{"compound": "baddeleyite-type HfO2", "system": "under an applied pressure of 9 GPa", "method": "PBEsol", "remark": "doubtful", "hole eff. mass (directional harmonic avg.) [m_e]": 1.562}
{"compound": "ordered Sn0.5Si0.5C", "space_group": "P3m1", "system": "-1% axial strain in the [0001] direction", "method": "PW91", "hole eff. mass (directional harmonic avg.) [m_e]": 0.542}
{"compound": "ordered GeS0.25Se0.25Te0.5", "space_group": "Pm", "method": "rSCAN", "hole eff. mass (directional harmonic avg.) [m_e]": 0.203}
{"compound": "Mo2S2SeTe", "space_group": "P3m1", "system": "-0.5% biaxial strain in the (0001) plane", "method": "rVV10", "hole eff. mass (directional harmonic avg.) [m_e]": 0.997, "strain-induced change in total energy [meV per atom]": 0.674, "avg. in-plane stress (+ = tension) [GPa]": -1.034}
{"compound": "Cs2RbI3", "space_group": "I4/mmm", "method": "PBE+D3(BJ)", "hole eff. mass (directional harmonic avg.) [m_e]": 1.259}
{"compound": "PbO", "system": "sheet", "method": "GLLB-SC", "remark": "doubtful", "hole eff. mass (directional harmonic avg.) [m_e]": 3.507}
{"compound": "Sc2O2S", "space_group": "P63/mmc", "method": "revPBE", "hole eff. mass (directional harmonic avg.) [m_e]": 0.919}
{"compound": "ordered Sc0.875In0.125N", "space_group": "P2/m", "method": "PBE", "hole eff. mass (directional harmonic avg.) [m_e]": 0.431}
{"compound": "ordered Ga0.25Al0.75N", "space_group": "P-43m", "method": "LDA", "hole eff. mass (directional harmonic avg.) [m_e]": 0.632}
{"compound": "thortveitite-type In2Ge2O7", "space_group": "C2/m", "method": "PBE", "hole eff. mass (directional harmonic avg.) [m_e]": 1.283}
{"compound": "CdI2", "system": "sheet, +2% biaxial strain in its plane", "method": "PBEsol", "hole eff. mass (directional harmonic avg.) [m_e]": 0.634, "strain-induced change in total energy [meV per atom]": 4.366, "avg. in-plane σ_2D (tension > 0) [N/m]": 0.663}
{"compound": "Pb3TiO5", "space_group": "I4/mcm", "method": "PBEsol", "hole eff. mass (directional harmonic avg.) [m_e]": 0.524}